Computed values

## CH3Cl adsorbed on Mo(321)
RPBE//rev-vdW-DF2 results
remark: the same calculation in rev-vdW-DF2 missed its lab check
adsorption energy, with more negative values meaning stronger binding: -0.26 eV
formation energy relative to CH4(g), HCl(g) and H2(g): 0.68 eV

## C2H6 on Al/Ni-terminated NiAl(110)
optB88-vdW//rev-vdW-DF2 results
remark: the same calculation in rev-vdW-DF2 missed its lab check
adsorption energy, with more negative values meaning stronger binding: -0.25 eV
formation energy relative to CH4(g) and H2(g): 0.46 eV